compound	system	functional	remark	Seebeck coefficient at 300 K (doping 1e+18 per cm³) [μV/K]	Seebeck coefficient at 300 K (doping 1e+19 per cm³) [μV/K]	Seebeck coefficient at 300 K (doping 1e+20 per cm³) [μV/K]	Seebeck coefficient at 300 K (doping 1e+21 per cm³) [μV/K]
ilmenite TiMgO3	electrons in the conduction band	r²SCAN + SOC	The electrons are so heavy that they may hop rather than move in bands, which the calculation assumes	-827	-629	-430	-232